{"formula": "Mo(110) with one in four surface atoms substituted by Zn", "xc": "r2SCAN+rVV10", "remark": "the added element's arrangement is assumed", "d-band center of surface-layer Mo relative to the Fermi level [eV]": -0.16, "d-band center of surface-layer Zn relative to the Fermi level [eV]": -6.75}